HfO2 (hafnium oxide) (space group Pca21), Sc_Hf-Vac_O complex, charge +2, spin 1/2, on the O site with 3 Hf at a mean 2.10 Å, about C1 symmetry, nucleus: Hf with 7 O at 2.09 to 2.20 Å, 2.15 Å from the atom with the most spin; r2SCAN on HSE06 geometries (remark: the electron may be partly the host's own; the isotropic part lacks core polarization); isotropic ¹⁷⁷Hf hyperfine coupling a: -19.1 MHz; axial ¹⁷⁷Hf hyperfine coupling b (A∥ = a + 2b): -0.74 MHz
HfZrO4 (space group Pc), Sr on Hf's site next to Ta on Hf's site, polar orthorhombic phase, Hf and Zr in alternate (001) planes, charge -2, spin 1/2, about C1 symmetry, nucleus: Hf with 7 O at 2.03 to 2.26 Å, 3.75 Å from the atom with the most spin; PBEsol on HSE06 geometries (remark: hardly checked against measurements for such a metal; the isotropic part lacks core polarization); isotropic ¹⁷⁷Hf hyperfine coupling a: 1.76 MHz; axial ¹⁷⁷Hf hyperfine coupling b (A∥ = a + 2b): 0.51 MHz